Computed values

According to HSEsol, Mg2Sc2InGaC4 [I-42m, tetragonal] (remark: doubtful: it includes the strain energy of another functional's geometry) has a MgScInC2–MgScGaC2 mixing energy (P-4m2 endmembers as reference) of 5.315 meV atom⁻¹.